According to r2SCAN meta-GGA, LaYRh4In2 [P-6m2] has an ε2^inter(0.5 eV) of 89, an ε2^inter(0.75 eV) of 45, an ε2^inter(1 eV) of 36, an ε2^inter(1.25 eV) of 32, an ε2^inter(1.5 eV) of 30 and an ε2^inter(2 eV) of 20.

At the r2SCAN meta-GGA level, the cobalt gold selenide CoAuSe₂ [P6₃/mmc, no. 194] shows an ε2^inter(0.5 eV) of 0.00, an ε2^inter(0.75 eV) of 0.00, an ε2^inter(1 eV) of 0.95, an ε2^inter(1.25 eV) of 6.1, an ε2^inter(1.5 eV) of 10 and an ε2^inter(2 eV) of 16.

According to r2SCAN meta-GGA, the calcium scandium nickel phosphide Ca₂ScNi₇P₃ [I4̄m2, no. 119] has an ε2^inter(0.5 eV) of 46, an ε2^inter(0.75 eV) of 55, an ε2^inter(1 eV) of 36, an ε2^inter(1.25 eV) of 29, an ε2^inter(1.5 eV) of 22 and an ε2^inter(2 eV) of 14.

At the r2SCAN+rVV10 level, the zinc indium antimonide Zn₂InSb₂ [I4/mmm, no. 139] shows an ε2^inter(0.5 eV) of 53, an ε2^inter(0.75 eV) of 27, an ε2^inter(1 eV) of 12, an ε2^inter(1.25 eV) of 9.9, an ε2^inter(1.5 eV) of 14 and an ε2^inter(2 eV) of 19.

According to r2SCAN meta-GGA, Ba₂Zn₄Ge₃Bi [P4̄m2, no. 115] has an ε2^inter(0.5 eV) of 27, an ε2^inter(0.75 eV) of 15, an ε2^inter(1 eV) of 13, an ε2^inter(1.25 eV) of 10, an ε2^inter(1.5 eV) of 12 and an ε2^inter(2 eV) of 21.

According to r2SCAN meta-GGA, the Fe-Ni-Au compound FeNi₂Au [Pmmm, no. 47] has an ε2^inter(3 eV) of 11 and an ε2^inter(5 eV) of 5.6.

According to r2SCAN+rVV10, the bismuth antimonide BiSb [P2/m, no. 10] has an ε2^inter(0.5 eV) of 75, an ε2^inter(0.75 eV) of 59, an ε2^inter(1 eV) of 58, an ε2^inter(1.25 eV) of 63, an ε2^inter(1.5 eV) of 50 and an ε2^inter(2 eV) of 43.

At the r2SCAN meta-GGA level, the Sr-Rh-Zn compound SrRhZn₃ [C2/m, no. 12] shows an ε2^inter(3 eV) of 6.3 and an ε2^inter(5 eV) of 4.9.

According to r2SCAN meta-GGA, the magnesium nickel phosphide MgNi₅P₃ [Cmcm, no. 63] has an ε2^inter(3 eV) of 9.5 and an ε2^inter(5 eV) of 6.9.

According to r2SCAN meta-GGA, the cobalt aluminum silicide Co₃Al₃Si [R3̄m, no. 166] has an ε2^inter(0.5 eV) of 32, an ε2^inter(0.75 eV) of 23, an ε2^inter(1 eV) of 14, an ε2^inter(1.25 eV) of 15, an ε2^inter(1.5 eV) of 14 and an ε2^inter(2 eV) of 11.

At the r2SCAN meta-GGA level, the Mg-Cu-Zn compound MgCuZn₃ [Cmcm, no. 63] shows an ε2^inter(0.5 eV) of 117, an ε2^inter(0.75 eV) of 85, an ε2^inter(1 eV) of 62, an ε2^inter(1.25 eV) of 51, an ε2^inter(1.5 eV) of 35 and an ε2^inter(2 eV) of 23.

At the r2SCAN meta-GGA level, the neptunium hydride NpH₂ [Fm3̄m, no. 225] shows an ε2^inter(3 eV) of 6.0 and an ε2^inter(5 eV) of 3.7.

According to r2SCAN meta-GGA, the lanthanum rhodium iridium boride La₂Rh₃Ir₃B₄ [P2/m, no. 10] has an ε2^inter(3 eV) of 15 and an ε2^inter(5 eV) of 9.0.

At the r2SCAN+rVV10 level, the zirconium niobium telluride ZrNbTe₃ [C2/m, no. 12] shows an ε2^inter(0.5 eV) of 6.5, an ε2^inter(0.75 eV) of 8.0, an ε2^inter(1 eV) of 12, an ε2^inter(1.25 eV) of 13, an ε2^inter(1.5 eV) of 13 and an ε2^inter(2 eV) of 15.

According to r2SCAN meta-GGA, the Ag-Au-Al compound Ag₂Au₄Al [Cmmm, no. 65] has an ε2^inter(3 eV) of 4.3 and an ε2^inter(5 eV) of 4.2.

According to r2SCAN+rVV10, PtTeSe [P3m1, no. 156] has an ε2^inter(3 eV) of 13 and an ε2^inter(5 eV) of 7.1.

At the r2SCAN meta-GGA level, ScCuIn [P-62m] shows an ε2^inter(3 eV) of 11 and an ε2^inter(5 eV) of 7.6.

According to r2SCAN meta-GGA, the Ba-Ag-Sn compound Ba₃Ag₂Sn₉ [Immm, no. 71] has an ε2^inter(0.5 eV) of 68, an ε2^inter(0.75 eV) of 35, an ε2^inter(1 eV) of 27, an ε2^inter(1.25 eV) of 26, an ε2^inter(1.5 eV) of 28 and an ε2^inter(2 eV) of 23.

At the r2SCAN meta-GGA level, the Ta-Pd-Al compound TaPd₈Al₂ [C2/m, no. 12] shows an ε2^inter(3 eV) of 17 and an ε2^inter(5 eV) of 6.2.

According to r2SCAN meta-GGA, the Y-Pt-Sn compound YPt₅Sn₂ [Immm, no. 71] has an ε2^inter(0.5 eV) of 52, an ε2^inter(0.75 eV) of 45, an ε2^inter(1 eV) of 31, an ε2^inter(1.25 eV) of 25, an ε2^inter(1.5 eV) of 20 and an ε2^inter(2 eV) of 18.

At the r2SCAN meta-GGA level, the Ce-Y-Ru compound Ce₂YRu₂ [C2/c, no. 15] shows an ε2^inter(0.5 eV) of 71, an ε2^inter(0.75 eV) of 42, an ε2^inter(1 eV) of 32, an ε2^inter(1.25 eV) of 27, an ε2^inter(1.5 eV) of 26 and an ε2^inter(2 eV) of 23.

According to r2SCAN meta-GGA, the palladium gallium arsenide Pd₃GaAs [Pmc2₁, no. 26] has an ε2^inter(0.5 eV) of 60, an ε2^inter(0.75 eV) of 49, an ε2^inter(1 eV) of 37, an ε2^inter(1.25 eV) of 30, an ε2^inter(1.5 eV) of 24 and an ε2^inter(2 eV) of 19.

At the r2SCAN meta-GGA level, the Nb-Ni-Rh compound Nb₂Ni₃Rh₃ [Pmmm, no. 47] shows an ε2^inter(0.5 eV) of 28, an ε2^inter(0.75 eV) of 28, an ε2^inter(1 eV) of 42, an ε2^inter(1.25 eV) of 44, an ε2^inter(1.5 eV) of 46 and an ε2^inter(2 eV) of 49.

At the r2SCAN meta-GGA level, W3MnB4 [Pmm2] shows an ε2^inter(0.5 eV) of 55, an ε2^inter(0.75 eV) of 51, an ε2^inter(1 eV) of 45, an ε2^inter(1.25 eV) of 35, an ε2^inter(1.5 eV) of 31 and an ε2^inter(2 eV) of 23.

At the r2SCAN meta-GGA level, the Mg-Al compound Mg₃Al₂ [P4₁32, no. 213] shows an ε2^inter(0.5 eV) of 219, an ε2^inter(0.75 eV) of 117, an ε2^inter(1 eV) of 85, an ε2^inter(1.25 eV) of 57, an ε2^inter(1.5 eV) of 42 and an ε2^inter(2 eV) of 23.

At the r2SCAN meta-GGA level, the Sr-Pt-Zn-Ga compound SrPtZnGa [R3m, no. 160] shows an ε2^inter(0.5 eV) of 42, an ε2^inter(0.75 eV) of 47, an ε2^inter(1 eV) of 35, an ε2^inter(1.25 eV) of 20, an ε2^inter(1.5 eV) of 16 and an ε2^inter(2 eV) of 7.5.

According to r2SCAN meta-GGA, Zr4GaC2Bi [P-6m2] has an ε2^inter(3 eV) of 12 and an ε2^inter(5 eV) of 10.

According to r2SCAN meta-GGA, the Ag-Cu-Al compound Ag₂CuAl [P4mm, no. 99] has an ε2^inter(3 eV) of 7.4 and an ε2^inter(5 eV) of 3.8.

According to r2SCAN meta-GGA, Ta3WMn2 [P4/mmm] has an ε2^inter(0.5 eV) of 20, an ε2^inter(0.75 eV) of 32, an ε2^inter(1 eV) of 35, an ε2^inter(1.25 eV) of 31, an ε2^inter(1.5 eV) of 30 and an ε2^inter(2 eV) of 30.

According to r2SCAN meta-GGA, the Mg-Ni-Cu compound MgNi₂Cu [I4/mmm, no. 139] has an ε2^inter(3 eV) of 10 and an ε2^inter(5 eV) of 7.1.

At the r2SCAN+rVV10 level, the Hf-Bi compound HfBi [Pmmn, no. 59] shows an ε2^inter(3 eV) of 14 and an ε2^inter(5 eV) of 10.

According to r2SCAN meta-GGA, FeNi4Ir [Cmmm] has an ε2^inter(3 eV) of 16 and an ε2^inter(5 eV) of 5.5.